Calculations on FeRh5Cu2 in I4/mmm, tetragonal with r2SCAN + spin-orbit coupling yield an orbital moments (spins along a, Fe) of 0.055 μB and an orbital moments (spins along [0 0.61 1], Fe) of 0.055 μB.